Simulation summary

When orthorhombic Ba2SiO4 (Pnma) is calculated with r2SCAN meta-GGA, the energy to give off solid SiO2 is 2.66 eV per formula unit of SiO₂.
We ran r2SCAN meta-GGA on La4BaSi3O13 (No. 173) and found that its energy to give off solid SiO2 is 1.40 eV per formula unit of SiO₂.